With DFT (r2SCAN), we obtain for LaNiRhSnSb in P4/nmm, No. 129 a density of states at the Fermi energy including spin-orbit interaction of 0.72 per eV per atom.